formula	symmetry	functional	energy of formation [eV/atom]
tetragonal GeMo₂SiSb₂	P4̄m2, No. 115	r2SCAN	-0.02